Calculations on the reaction CH2CH(CH3)2* → H* + CH2C(CH3)2(g) (β-hydride elimination; the group's β H atom goes to a surface Ge atom that is two bonds from its site) at the two atoms of one dimer (Ge-CH2CH(CH3)2 and Ge-H) on 2×1-reconstructed Si(001) surface with its top layer of Ge, otherwise clean (2.36 nm² surface cell) with RPBE//r2SCAN+rVV10 (remark: not checked against measurements; a state with two lone dangling bonds may have a lower, spin-polarized form) yield a reaction energy to the separated products of 1.09 eV, an energy of reaction to the adsorbed products, without desorption of 0.94 eV and a volatile by-product desorption energy of 0.15 eV.
With DFT (r2SCAN), we obtain for cleavage along a (111) plane doped with Bi at Ir sites in cubic Ir [Fm-3m, No. 225] (Γ_Bi = 3.91 nm⁻² (1 per 4 primitive 2D cells), cell charge q = 0, cut between atomic planes spaced by 2.22 Å, post-cleavage state with Bi on the geometry-optimized surface) a WF (of the face with Bi) of 4.2 eV.
Calculations on Pt on Si's site in RhSi [Pnma] (rich limits set by the pure elements or spontaneous vacancies, ignoring other compounds) with optB86b-vdW on r2SCAN geometries (remark: not checked against measurements) yield a solution energy of Pt under Rh-rich conditions, relative to bulk Pt of 1.33 eV and a solution energy of Pt under Si-rich conditions, relative to bulk Pt of 2.90 eV.
Calculations on the dissociation of adsorbed SiH3CH3 into adsorbed SiH2CH3 and H on O-covered, Si-terminated tetragonal MoSi2(112) (12.1 O nm⁻²) (1.24 nm² surface supercell) with rev-vdW-DF2 (remark: the layer has a lower arrangement that the search missed; the surface itself rearranges; may include a further rebuilding of the surface) yield a dTS(Si-H), breaking bond of 1.85 Å, a TS imaginary mode frequency with a frozen slab (absolute value) of 491 1/cm, a net charge on the adsorbate at the saddle point (Bader partitioning) of -0.23 e and a zero-point energy contribution to the forward activation barrier of -0.09 eV.
Calculations on Nb(110) slab, initially bare, with O surface coverage of 13.0 atoms per square nanometre (surface unit cell of 0.92 nm²) with r2SCAN+rVV10 (remark: this method missed its lab check on level shifts) yield a φ of 4.72 eV and a change in surface work function compared with the surface before modification of 0.03 eV.
Calculations on Rh(100) slab, initially bare, with H surface coverage of 10.5 atoms per square nanometre (surface unit cell of 1.15 nm²) with r2SCAN+rVV10 (remark: its electronic state is in doubt; r2SCAN+rVV10's magnetism here may be an artefact) yield an average Bader charge on added H atoms coordinated to 2 Rh of -0.15 e and an average H–Rh distance for added H with 2 bonded Rh neighbours of 1.751 Å.
Calculations on an O vacancy near the Al2O3/As-terminated GaAs(001) interface (2.2 Å into the amorphous Al2O3 from interface 1, the upper (001) face of GaAs terminated in arsenic, at a site bonded to 4 aluminum atoms) with TASK (remark: one site in one model; a nearby site is lower; a lower state of another sort isn't counted; includes a wider rearrangement of the stack; not converged with the cell's size; a lower structure may be missing; the same calculation in HSE06 missed its lab check) yield an effective correlation energy U_eff at charge state +1 of -0.26 eV.
Calculations on a single Pt adatom on Mo(211) with r2SCAN+rVV10 (remark: this method missed its lab check on barriers; the slab's magnetism may be an artefact) yield a lowest hopping diffusion barrier of 0.420 eV, a hopping barrier in the direction with the second-lowest diffusion barrier of 1.218 eV and an Ea (exchange mechanism, adatom with surface atom) of 1.483 eV.
Calculations on a surface Zr atom (bonded to 6 O, and to O of the adsorbate; 1.5 Å below the adsorbate-free surface's top heavy atom) beside intact adsorbed tBuCOOH on surface-hydroxylated m-ZrO2(-111) (4.5 OH_br/nm²) (at a coverage of 0.75/nm²) with r2SCAN ΔSCF on r2SCAN+rVV10 geometries (remark: its lab check passed, but had no case like this; its calibration, in a metal, may not carry over; at best metastable, as a reacted form is lower; less sure for a transition metal in a compound) yield a Zr 3d5/2 core ionization energy (relative to the vacuum level of the surface with no adsorbate, calibrated using one experimental peak) of 186.00 eV.
With DFT (r2SCAN), we obtain for a pair made of calcium on the hafnium site and a fluorine interstitial in monoclinic HfO2 [P21/c, No. 14] (spin magnetic moments of 1 and 0 μB in charge states -2 and -3, respectively, metastable in charge state -3) (remark: one charge is never the lowest (negative U); such values missed their lab check) an effective phonon energy at charge -2, -2/-3 configuration coordinate of 31 meV, a Franck–Condon relaxation energy in charge state -3 after a vertical transition from charge state -2 of 1.68 eV, a Huang–Rhys factor in charge state -3, starting from the geometry of charge state -2 of 48, an effective phonon energy at charge -3, -2/-3 configuration coordinate of 31 meV and a full width at half maximum of the emission band at 0 K for electron capture at charge -2 of 0.64 eV.
Calculations on oxygen interstitial near the heterointerface of an amorphous HfO2 film on amorphous In3GaZn2O8 (charge-dependent bonding (+2: 3 Hf + 1 O, -2: 3 Hf), 5.1 Å within a-HfO2 from interface 1) with HISS (remark: one site in one model; includes a wider rearrangement of the stack; the defect moves or rebonds away from this site; the same calculation in HSE06 missed its lab check) yield a (0/-2) charge transition level above the VBM of amorphous In3GaZn2O8 of 1.58 eV.
With collision-limit rate theory on ωB97M-V//ωB97X-D3(BJ), we obtain for the protonolysis reaction CuI(g) + H2O2(g) → Cu(OOH)(g) + HI(g) (remark: this method missed its lab check on rates; no saddle was found, and the real rate may be far lower) a log10 of an upper bound on the fraction of collisions that lead to reaction at 100 °C in the high-pressure limit of -21.8, a log10 of an upper bound on the fraction of collisions that lead to reaction at 200 °C in the high-pressure limit of -17.1, a log10 of an upper bound on the fraction of collisions that lead to reaction at 300 °C in the high-pressure limit of -14.0 and a log10 of an upper bound on the fraction of collisions that lead to reaction at 400 °C in the high-pressure limit of -11.9.
With ωB97M-V/SMD//B3LYP-D4, we obtain for Si–O bond cleavage in SiF3-OSiH3 (a cluster model of SiO2) by H2F3⁻ in aqueous solution (3 extra explicit H2O, [etchant] = 1 M, associative pathway) (remark: this method missed its lab check) an electronic energy of the second transition state relative to the separated reactants (Si-F forms and 4 H transfers) of -69.2 kJ/mol and an electronic energy of the third saddle point (Si-O breaking) relative to the separated-reactant limit of -87.3 kJ mol⁻¹.
Calculations on the reaction CHCCHCHCHC* → CCHCHCHC* + CH* on Pt(111) with rev-vdW-DF2 (remark: not checked against measurements) yield a reaction energy E_rxn, non-interacting separate adsorbates of -0.51 eV.
With LAK on r2SCAN geometries, we obtain for a Zn atom (bonded to 4 O; 2.78 Å from the defect) at interstitial H (charge -1; as a hydroxyl; nearest metals Zn at 2.6 Å, Ga at 2.6 Å, Zn at 2.7 Å, Zn at 2.8 Å and Ga at 2.9 Å) in amorphous gallium-zinc oxide (1:1 Ga:Zn) (remark: such values missed their lab check; a learned potential made the glass; metals trap two of the electrons; the sign means little, as η is near 1) a zinc-67 quadrupolar coupling C_Q of 29.0 MHz.
Calculations on an O atom (bonded to 3 In and 1 Zn at 2.12 to 2.19 Å) in amorphous In-Ga-Zn oxide (In:Ga:Zn = 5:1:3) (defect-free, quenched sample 5) with HSE06 on r2SCAN geometries (remark: such values missed their lab check; a learned potential made the glass) yield a C_Q(¹⁷O) of 2.26 MHz.
Calculations on the cleavage of the Ge-O bond in GeF3-OSi(OH)3 (a model cluster for Ge silicate) by aqueous H3PO4 (3 extra explicit H2O, [etchant] = 1 M, associative pathway) with LC-ωPBE-D3(BJ)/SMD//B3LYP-D4 (remark: this method missed its lab check; the change with temperature is unreliable) yield a log₁₀(k_TST/s⁻¹) per bond (80 °C, [etchant] = 1 M) of 4.6 and a log₁₀(k_TST/s⁻¹) per bond (160 °C, [etchant] = 1 M) of 6.0.
With PBEsol on rescaled r2SCAN geometries, we obtain for brittle cleavage parallel to the (0001) crystallographic plane of hexagonal Y [P63/mmc, No. 194] (cut across the 2.85 Å interlayer gap) (remark: not checked against measurements) a relaxed W_sep (1×1 cell, total for the two surfaces) of 2.22 J m⁻², a rigid decohesion energy (sum over both surfaces, no relaxation) of 2.23 J m⁻² and a critical stress σc for rigid cleavage, estimated at the r²SCAN peak-stress opening of 8.31 GPa.
Calculations on the surface reaction SiH3Cl_ad → SiH2Cl_ad + H_ad on Si-terminated TaSi2(10-12) in the presence of 7.9 coadsorbed Br per nm² (1.53 nm² surface supercell) with optB88-vdW//rev-vdW-DF2 (remark: the same calculation in rev-vdW-DF2 missed its lab check on clean surfaces' barriers; the layer has a lower arrangement that the search missed; the surface itself rearranges; may include a further rebuilding of the surface; it binds differently on the clean surface) yield a change in transition-state energy from the clean surface, with both energies relative to the gas of 1.68 eV.
With DD-RSH-CAM, we obtain for W on La's site in rhombohedral LaAlO3 [R-3c] a 300 K emission peak width (FWHM) for capture of a VBM hole by the 0 charge state of 0.87 eV.
Calculations on interstitial oxygen in the Σ5 (310)[001] symmetrical tilt grain boundary of face-centred cubic Cu (boundary area 0.20 nm² per oxygen atom, laterally clamped tension normal to the boundary at 0 K, bicrystal with 40 sites, least width 3.6 Å, boundary spacing 12 Å, clean bicrystal length as gauge length, tension counted positive) with RPBE yield a normal stress σ at a strain of 0% of -5.5 GPa, a normal stress σ at a strain of 3% of -0.7 GPa, a normal stress σ at a strain of 6% of 3.3 GPa, a normal stress σ at a strain of 9% of 5.8 GPa, a normal stress σ at a strain of 12% of 7.8 GPa and a normal stress σ at a strain of 13.5% of 8.6 GPa.
Calculations on the band of the O-H stretch of OH bonded to Al and Si (mixed with the O-H stretch of weakly hydrogen-bonded OH bonded to Si; one mode per cell) at the reacting site after the step O-SiMe3* + Al2Me6 → O-Al2Me5* + SiMe4 (earlier: SiMe3(NMe2) binds at O-H and loses NMe2 as HNMe2) on alpha-cristobalite SiO2 (101) surface carrying 4.9 × 10¹⁴ single silanols/cm² (1.6 nm² supercell) with DFT (PBEsol) (remark: the product may have lower forms) yield a mean length of the bonds involved in the stretch of 0.978 Å.
Calculations on gaseous GeCl3(OEt) (name: trichloro(ethoxy)germane) with binary-encounter-Bethe (BEB) theory on G0W0 levels//ωB97X-D3(BJ) (remark: not checked against measurements) yield a peak position of the electron-impact ionization cross section of 73 eV.
With hybrid DFT (HSE06), we obtain for a pair made of strontium on the hafnium site and a hydrogen interstitial in ordered Hf0.5Zr0.5O2 [Pc, No. 7] (alloy with ordered site occupancies, energetically preferred defect structure taken separately for each charge) (remark: not checked against measurements) a V_rel (q = -3, EF = VBM) of 17.1 Å3, a relaxation volume for q = -3, EF at the CBM of 11.9 Å3, a change in formation energy per unit tensile biaxial strain in the (001) plane for charge state -3 with the Fermi level at the valence band maximum of -204 meV/% and a dE^f/dε under [100] uniaxial tension, charge state -3, EF = EV of -10 meV/%.